DFT results

r²SCAN gives Er(Zr) in monoclinic zirconia [P2_1/c, no. 14] (remark: this charge state isn't settled) a QTAIM charge of the Er atom with the defect in the +1 charge state of 2.19 e.